Relaxed structures from a DFT study of interstitial Zn at the Al core of the 30° Shockley partial in AlSb (F-43m)

They can include metastable forms and reference structures, such as a clean host or a free molecule. Learned potentials proposed many of the starting structures, and made any amorphous part.

The defect in the perfect supercell (Al288Sb288Zn, charge +2), relaxed in r2SCAN:
577
Lattice="22.7057 -21.4071 0 22.7057 21.4071 0 0 0 17.4789" pbc="T T T"
Sb 12.614 9.76 -0.001
Al 15.198 10.661 -0.002
Sb 15.186 13.397 -0.001
Al 21.448 -17.839 2.183
Sb 21.444 -15.164 2.183
Sb 29.006 -15.169 2.184
Al 16.4 -14.271 2.183
Al 23.966 -14.273 2.183
Sb 16.399 -11.596 2.183
Sb 23.963 -11.597 2.183
Sb 31.51 -11.606 2.181
Al 11.355 -10.705 2.183
Al 18.921 -10.704 2.183
Al 26.481 -10.704 2.185
Sb 11.355 -8.03 2.183
Sb 18.921 -8.029 2.183
Sb 26.481 -8.029 2.183
Sb 34.036 -8.012 2.221
Al 13.877 -7.139 2.183
Al 21.44 -7.136 2.183
Al 28.991 -7.121 2.183
Al 36.612 -7.091 2.234
Sb 6.31 -4.463 2.183
Sb 13.877 -4.463 2.183
Sb 21.442 -4.461 2.183
Sb 29.002 -4.452 2.183
Sb 36.583 -4.432 2.181
Al 8.833 -3.574 2.183
Al 16.398 -3.573 2.183
Al 23.96 -3.565 2.183
Al 31.515 -3.552 2.183
Al 39.118 -3.552 2.197
Sb 1.265 -0.892 2.183
Sb 8.831 -0.897 2.183
Sb 16.399 -0.896 2.183
Sb 23.965 -0.891 2.183
Sb 31.534 -0.883 2.182
Sb 39.108 -0.883 2.184
Al 3.789 -0.003 2.183
Al 11.354 -0.012 2.183
Al 18.922 -0.006 2.183
Al 26.485 0.004 2.183
Al 34.057 0.009 2.185
Al 41.635 0.006 2.185
Sb 3.784 2.673 2.183
Sb 11.352 2.669 2.185
Sb 18.924 2.672 2.184
Sb 26.49 2.678 2.183
Sb 34.06 2.681 2.183
Sb 41.63 2.678 2.183
Al 13.877 3.544 2.183
Al 6.306 3.559 2.185
Al 21.448 3.563 2.183
Al 29.012 3.57 2.183
Al 36.584 3.572 2.183
Sb 13.889 6.234 2.203
Sb 21.45 6.24 2.184
Sb 29.015 6.244 2.183
Sb 36.583 6.245 2.183
Al 8.821 7.118 2.197
Al 16.416 7.119 2.182
Al 23.974 7.133 2.183
Al 31.538 7.136 2.183
Sb 16.412 9.802 2.204
Sb 23.973 9.809 2.184
Sb 31.538 9.81 2.183
Al 11.321 10.66 2.234
Al 18.943 10.692 2.182
Al 26.498 10.703 2.183
Sb 18.935 13.37 2.203
Sb 26.494 13.378 2.183
Al 21.468 14.278 2.183
Al 29.019 14.269 2.183
Sb 21.451 16.95 2.185
Al 23.978 17.841 2.183
Sb 22.707 -18.731 4.368
Al 25.23 -17.842 4.368
Sb 17.661 -15.162 4.367
Sb 25.226 -15.166 4.368
Al 20.184 -14.271 4.368
Al 27.746 -14.278 4.371
Sb 12.616 -11.596 4.367
Sb 20.182 -11.596 4.367
Sb 27.744 -11.6 4.368
Al 15.138 -10.705 4.368
Al 22.702 -10.704 4.368
Al 30.261 -10.716 4.381
Sb 15.138 -8.03 4.368
Sb 22.703 -8.028 4.367
Sb 30.25 -8.038 4.364
Al 10.094 -7.139 4.368
Al 17.659 -7.138 4.368
Al 25.22 -7.132 4.369
Sb 10.093 -4.463 4.368
Sb 17.66 -4.462 4.368
Sb 25.223 -4.458 4.368
Sb 40.374 -4.452 4.374
Sb 32.799 -4.433 4.364
Al 5.051 -3.571 4.368
Al 12.615 -3.574 4.367
Al 20.18 -3.57 4.368
Al 27.739 -3.56 4.371
Al 35.328 -3.551 4.381
Sb 5.047 -0.895 4.368
Sb 12.615 -0.897 4.368
Sb 20.183 -0.894 4.368
Sb 27.748 -0.888 4.368
Sb 35.323 -0.882 4.368
Sb 42.894 -0.888 4.369
Al 0.007 0.002 4.368
Al 7.57 -0.008 4.368
Al 15.137 -0.009 4.367
Al 22.703 -0.001 4.368
Al 30.268 0.007 4.369
Al 37.848 0.009 4.371
Sb 7.567 2.67 4.369
Sb 15.14 2.671 4.37
Sb 22.707 2.675 4.368
Sb 30.275 2.679 4.367
Sb 37.845 2.681 4.368
Al 10.089 3.552 4.371
Al 17.663 3.559 4.367
Al 25.229 3.568 4.368
Al 32.797 3.572 4.368
Al 40.37 3.571 4.368
Sb 10.087 6.233 4.374
Sb 17.666 6.239 4.372
Sb 25.231 6.243 4.368
Sb 32.799 6.245 4.368
Al 12.604 7.118 4.38
Al 20.191 7.13 4.368
Al 27.755 7.135 4.368
Al 35.322 7.137 4.368
Sb 12.628 9.801 4.387
Sb 20.189 9.808 4.372
Sb 27.755 9.81 4.368
Al 15.148 10.696 4.384
Al 22.716 10.702 4.367
Al 30.278 10.702 4.368
Sb 15.152 13.37 4.387
Sb 22.712 13.378 4.37
Sb 30.277 13.377 4.368
Al 17.674 14.287 4.38
Al 25.238 14.272 4.367
Sb 25.233 16.946 4.368
Al 20.197 17.847 4.371
Al 32.727 -7.085 4.48
Al 21.448 -17.838 6.553
Sb 21.444 -15.164 6.552
Sb 29.008 -15.17 6.553
Al 16.401 -14.27 6.552
Al 23.965 -14.273 6.553
Sb 16.4 -11.596 6.552
Sb 23.964 -11.597 6.552
Sb 31.53 -11.605 6.557
Al 11.355 -10.705 6.552
Al 18.921 -10.704 6.553
Al 26.482 -10.705 6.554
Sb 11.354 -8.03 6.552
Sb 18.921 -8.029 6.553
Sb 26.484 -8.03 6.552
Sb 34.074 -8.038 6.566
Al 13.877 -7.139 6.552
Al 21.441 -7.136 6.553
Al 28.997 -7.128 6.562
Al 36.59 -7.118 6.563
Sb 6.31 -4.463 6.552
Sb 13.876 -4.463 6.552
Sb 21.442 -4.46 6.553
Sb 29.008 -4.456 6.552
Sb 36.589 -4.45 6.557
Al 8.833 -3.574 6.552
Al 16.398 -3.572 6.552
Al 23.961 -3.566 6.553
Al 31.523 -3.555 6.562
Al 39.114 -3.555 6.558
Sb 1.265 -0.892 6.553
Sb 8.831 -0.897 6.553
Sb 16.399 -0.895 6.553
Sb 23.965 -0.891 6.553
Sb 31.536 -0.885 6.552
Sb 39.109 -0.884 6.554
Al 3.788 -0.003 6.553
Al 11.353 -0.01 6.553
Al 18.921 -0.004 6.552
Al 26.485 0.003 6.553
Al 34.058 0.008 6.554
Al 41.634 0.006 6.554
Sb 3.784 2.673 6.553
Sb 11.353 2.669 6.554
Sb 18.923 2.673 6.553
Sb 26.49 2.677 6.553
Sb 34.06 2.68 6.552
Sb 41.63 2.679 6.553
Al 6.306 3.559 6.554
Al 13.874 3.557 6.554
Al 21.446 3.565 6.553
Al 29.012 3.57 6.553
Al 36.584 3.572 6.553
Sb 13.879 6.237 6.556
Sb 21.448 6.242 6.554
Sb 29.015 6.244 6.553
Sb 36.583 6.245 6.552
Al 8.821 7.123 6.558
Al 16.402 7.127 6.554
Al 23.971 7.134 6.553
Al 31.538 7.136 6.553
Sb 16.407 9.805 6.561
Sb 23.971 9.81 6.553
Sb 31.538 9.81 6.553
Al 11.34 10.69 6.563
Al 18.931 10.704 6.555
Al 26.496 10.703 6.552
Sb 18.929 13.379 6.556
Sb 26.493 13.378 6.553
Al 21.455 14.276 6.554
Al 29.017 14.269 6.552
Sb 21.451 16.949 6.554
Al 23.976 17.841 6.553
Sb 22.707 -18.731 8.737
Al 25.23 -17.842 8.737
Sb 17.662 -15.162 8.737
Sb 25.226 -15.166 8.737
Al 20.184 -14.271 8.737
Al 27.746 -14.277 8.737
Sb 12.616 -11.596 8.737
Sb 20.183 -11.596 8.737
Sb 27.745 -11.6 8.737
Al 15.138 -10.705 8.737
Al 22.703 -10.704 8.737
Al 30.261 -10.707 8.737
Sb 15.138 -8.03 8.737
Sb 22.704 -8.029 8.737
Sb 30.27 -8.031 8.737
Al 10.094 -7.139 8.737
Al 17.659 -7.137 8.737
Al 25.222 -7.133 8.737
Al 32.781 -7.124 8.736
Sb 10.093 -4.464 8.737
Sb 17.659 -4.461 8.737
Sb 25.225 -4.459 8.737
Sb 32.799 -4.454 8.737
Sb 40.374 -4.455 8.737
Al 5.051 -3.571 8.737
Al 12.615 -3.574 8.737
Al 20.18 -3.569 8.737
Al 27.742 -3.561 8.737
Al 35.319 -3.554 8.737
Sb 5.047 -0.895 8.737
Sb 12.615 -0.897 8.737
Sb 20.182 -0.893 8.737
Sb 27.75 -0.889 8.737
Sb 35.323 -0.884 8.737
Sb 42.893 -0.889 8.737
Al 0.006 0.002 8.737
Al 7.57 -0.007 8.737
Al 15.136 -0.007 8.737
Al 22.703 0 8.737
Al 30.27 0.005 8.737
Al 37.847 0.009 8.737
Sb 7.568 2.67 8.737
Sb 15.138 2.671 8.737
Sb 22.706 2.675 8.737
Sb 30.275 2.678 8.737
Sb 37.846 2.681 8.737
Al 10.089 3.556 8.737
Al 17.661 3.561 8.737
Al 25.228 3.568 8.737
Al 32.798 3.571 8.737
Al 40.369 3.571 8.737
Sb 10.09 6.235 8.737
Sb 17.664 6.239 8.737
Sb 25.231 6.243 8.737
Sb 32.799 6.244 8.737
Al 12.61 7.124 8.737
Al 20.187 7.133 8.737
Al 27.754 7.135 8.737
Al 35.322 7.137 8.737
Sb 12.618 9.804 8.738
Sb 20.189 9.81 8.737
Sb 27.754 9.81 8.737
Al 15.138 10.703 8.737
Al 22.714 10.704 8.737
Al 30.278 10.702 8.737
Sb 15.146 13.379 8.738
Sb 22.71 13.379 8.737
Sb 30.276 13.377 8.737
Al 17.669 14.28 8.737
Al 25.236 14.272 8.737
Sb 25.233 16.946 8.737
Al 20.193 17.846 8.737
Al 21.448 -17.838 10.922
Sb 21.444 -15.163 10.922
Sb 29.008 -15.17 10.921
Al 16.4 -14.27 10.922
Al 23.965 -14.273 10.922
Sb 16.4 -11.596 10.922
Sb 23.964 -11.597 10.922
Sb 31.53 -11.605 10.917
Al 11.355 -10.705 10.922
Al 18.921 -10.704 10.922
Al 26.483 -10.705 10.92
Sb 11.354 -8.03 10.922
Sb 18.921 -8.029 10.922
Sb 26.484 -8.03 10.923
Sb 34.073 -8.038 10.906
Al 13.877 -7.139 10.922
Al 21.441 -7.135 10.922
Al 28.997 -7.128 10.912
Al 36.589 -7.118 10.912
Sb 6.31 -4.463 10.922
Sb 13.876 -4.463 10.922
Sb 21.442 -4.46 10.922
Sb 29.008 -4.456 10.922
Sb 36.589 -4.45 10.917
Al 8.833 -3.574 10.922
Al 16.398 -3.572 10.922
Al 23.961 -3.566 10.921
Al 31.523 -3.556 10.912
Al 39.114 -3.554 10.916
Sb 1.265 -0.892 10.922
Sb 8.831 -0.897 10.922
Sb 16.399 -0.895 10.922
Sb 23.965 -0.891 10.922
Sb 31.536 -0.885 10.923
Sb 39.109 -0.884 10.921
Al 3.788 -0.003 10.922
Al 11.353 -0.01 10.922
Al 18.921 -0.004 10.922
Al 26.485 0.003 10.921
Al 34.058 0.008 10.92
Al 41.635 0.006 10.921
Sb 3.784 2.673 10.922
Sb 11.353 2.669 10.921
Sb 18.923 2.673 10.921
Sb 26.49 2.677 10.922
Sb 34.06 2.68 10.922
Sb 41.63 2.679 10.922
Al 6.306 3.559 10.921
Al 13.874 3.557 10.92
Al 21.446 3.565 10.922
Al 29.012 3.57 10.922
Al 36.584 3.572 10.922
Sb 13.878 6.237 10.918
Sb 21.448 6.242 10.921
Sb 29.015 6.244 10.922
Sb 36.583 6.245 10.922
Al 8.821 7.123 10.916
Al 16.402 7.127 10.92
Al 23.971 7.134 10.922
Al 31.538 7.136 10.922
Sb 16.407 9.806 10.914
Sb 23.971 9.81 10.921
Sb 31.538 9.81 10.922
Al 11.339 10.691 10.912
Al 18.931 10.704 10.92
Al 26.496 10.703 10.922
Sb 18.929 13.379 10.918
Sb 26.493 13.378 10.922
Al 21.455 14.276 10.921
Al 29.018 14.269 10.922
Sb 21.451 16.949 10.921
Al 23.976 17.841 10.921
Al 32.728 -7.086 12.995
Sb 22.707 -18.731 13.107
Al 25.23 -17.842 13.106
Sb 17.661 -15.162 13.107
Sb 25.226 -15.166 13.107
Al 20.184 -14.271 13.107
Al 27.746 -14.278 13.104
Sb 12.616 -11.596 13.107
Sb 20.182 -11.596 13.107
Sb 27.744 -11.601 13.107
Al 15.138 -10.705 13.107
Al 22.702 -10.704 13.106
Al 30.262 -10.715 13.093
Sb 15.138 -8.03 13.107
Sb 22.703 -8.028 13.107
Sb 30.25 -8.037 13.11
Al 10.094 -7.139 13.107
Al 17.659 -7.138 13.107
Al 25.22 -7.132 13.106
Sb 10.093 -4.463 13.107
Sb 17.66 -4.462 13.107
Sb 25.223 -4.458 13.107
Sb 40.374 -4.452 13.1
Sb 32.798 -4.433 13.11
Al 5.051 -3.571 13.107
Al 12.615 -3.574 13.107
Al 20.18 -3.57 13.106
Al 27.739 -3.56 13.104
Al 35.328 -3.551 13.093
Sb 5.047 -0.895 13.107
Sb 12.615 -0.897 13.106
Sb 20.183 -0.894 13.106
Sb 27.748 -0.888 13.107
Sb 35.323 -0.883 13.107
Sb 42.894 -0.888 13.106
Al 0.007 0.002 13.106
Al 7.57 -0.008 13.106
Al 15.137 -0.009 13.107
Al 22.703 -0.001 13.106
Al 30.268 0.006 13.106
Al 37.848 0.009 13.104
Sb 7.567 2.67 13.106
Sb 15.14 2.67 13.103
Sb 22.707 2.675 13.106
Sb 30.275 2.678 13.107
Sb 37.845 2.68 13.107
Al 10.089 3.552 13.104
Al 17.663 3.559 13.107
Al 25.229 3.568 13.106
Al 32.797 3.572 13.106
Al 40.369 3.571 13.106
Sb 10.087 6.233 13.1
Sb 17.666 6.239 13.103
Sb 25.231 6.243 13.106
Sb 32.799 6.245 13.107
Al 12.604 7.118 13.095
Al 20.191 7.13 13.106
Al 27.755 7.135 13.107
Al 35.322 7.137 13.107
Sb 12.628 9.802 13.088
Sb 20.19 9.808 13.103
Sb 27.755 9.81 13.106
Al 15.148 10.696 13.091
Al 22.716 10.702 13.107
Al 30.278 10.702 13.107
Sb 15.152 13.37 13.088
Sb 22.712 13.378 13.103
Sb 30.277 13.377 13.107
Al 17.674 14.287 13.095
Al 25.238 14.272 13.107
Sb 25.233 16.946 13.106
Al 20.197 17.847 13.104
Al 36.611 -7.091 15.242
Al 11.321 10.661 15.241
Al 21.448 -17.839 15.291
Sb 21.444 -15.164 15.292
Sb 29.006 -15.169 15.291
Al 16.4 -14.271 15.292
Al 23.965 -14.273 15.291
Sb 16.399 -11.596 15.292
Sb 23.963 -11.597 15.291
Sb 31.51 -11.606 15.294
Al 11.355 -10.705 15.292
Al 18.921 -10.704 15.292
Al 26.481 -10.704 15.289
Sb 11.354 -8.03 15.292
Sb 18.921 -8.029 15.292
Sb 26.481 -8.029 15.292
Sb 34.035 -8.01 15.252
Al 13.877 -7.139 15.292
Al 21.44 -7.136 15.291
Al 28.991 -7.121 15.291
Sb 6.31 -4.463 15.292
Sb 13.877 -4.463 15.292
Sb 21.442 -4.46 15.291
Sb 29.002 -4.452 15.292
Sb 36.583 -4.432 15.294
Al 8.833 -3.574 15.292
Al 16.398 -3.573 15.292
Al 23.96 -3.565 15.291
Al 31.515 -3.552 15.291
Al 39.118 -3.553 15.278
Sb 1.265 -0.892 15.291
Sb 8.831 -0.897 15.291
Sb 16.399 -0.896 15.291
Sb 23.965 -0.891 15.291
Sb 31.534 -0.883 15.292
Sb 39.108 -0.883 15.291
Al 3.789 -0.003 15.291
Al 11.354 -0.012 15.291
Al 18.922 -0.006 15.291
Al 26.485 0.004 15.291
Al 34.057 0.009 15.289
Al 41.635 0.006 15.29
Sb 3.784 2.673 15.291
Sb 11.352 2.669 15.289
Sb 18.924 2.672 15.291
Sb 26.49 2.677 15.291
Sb 34.06 2.681 15.291
Sb 41.629 2.678 15.292
Al 13.877 3.544 15.29
Al 6.306 3.559 15.29
Al 21.448 3.563 15.291
Al 29.012 3.57 15.291
Al 36.584 3.572 15.291
Sb 13.889 6.234 15.271
Sb 21.45 6.24 15.29
Sb 29.015 6.244 15.291
Sb 36.583 6.245 15.292
Al 8.821 7.118 15.278
Al 16.416 7.119 15.293
Al 23.974 7.133 15.291
Al 31.538 7.136 15.292
Sb 16.412 9.803 15.271
Sb 23.973 9.809 15.291
Sb 31.538 9.81 15.292
Al 18.943 10.692 15.293
Al 26.498 10.703 15.291
Sb 18.936 13.37 15.271
Sb 26.494 13.378 15.291
Al 21.468 14.278 15.29
Al 29.019 14.269 15.292
Sb 21.451 16.95 15.289
Al 23.979 17.841 15.291
Sb 22.707 -18.731 17.477
Al 25.23 -17.843 17.477
Sb 17.661 -15.163 17.477
Sb 25.226 -15.167 17.477
Al 20.184 -14.271 17.477
Al 27.746 -14.28 17.477
Sb 12.616 -11.596 17.477
Sb 20.182 -11.596 17.477
Sb 27.737 -11.602 17.476
Al 15.138 -10.705 17.477
Al 22.702 -10.704 17.477
Al 30.25 -10.712 17.477
Zn 35.325 -8.922 17.476
Sb 15.138 -8.03 17.477
Sb 22.702 -8.028 17.477
Sb 30.249 -8.037 17.476
Al 10.095 -7.139 17.477
Al 17.659 -7.138 17.477
Al 25.218 -7.132 17.477
Al 32.735 -7.091 17.476
Sb 10.093 -4.463 17.477
Sb 17.66 -4.462 17.477
Sb 25.222 -4.458 17.477
Sb 32.798 -4.432 17.476
Sb 40.367 -4.434 17.477
Al 5.052 -3.57 17.477
Al 12.616 -3.575 17.477
Al 20.18 -3.57 17.477
Al 27.737 -3.558 17.477
Al 35.32 -3.542 17.477
Sb 5.048 -0.894 17.477
Sb 12.615 -0.897 17.477
Sb 20.183 -0.894 17.477
Sb 27.748 -0.886 17.477
Sb 35.322 -0.876 17.477
Sb 42.892 -0.887 17.477
Al 0.008 0.001 17.477
Al 7.571 -0.008 17.477
Al 15.138 -0.011 17.477
Al 22.704 -0.001 17.477
Al 30.267 0.008 17.477
Al 37.849 0.009 17.477
Sb 7.565 2.671 17.477
Sb 15.141 2.669 17.477
Sb 22.707 2.675 17.477
Sb 30.274 2.68 17.477
Sb 37.846 2.681 17.477
Al 10.09 3.544 17.476
Al 17.665 3.555 17.477
Al 25.229 3.568 17.477
Al 32.797 3.571 17.477
Al 40.37 3.571 17.477
Sb 10.068 6.234 17.477
Sb 17.671 6.235 17.477
Sb 25.232 6.243 17.477
Sb 32.799 6.245 17.477
Al 12.614 6.988 17.476
Al 20.196 7.126 17.477
Al 27.755 7.135 17.477
Al 35.322 7.136 17.477
Sb 20.195 9.804 17.477
Sb 27.755 9.81 17.477
Al 22.721 10.702 17.477
Al 30.279 10.702 17.477
Sb 22.713 13.377 17.477
Sb 30.277 13.377 17.477
Al 17.8 14.321 17.476
Al 25.24 14.272 17.477
Sb 25.233 16.947 17.477
Al 20.205 17.849 17.477
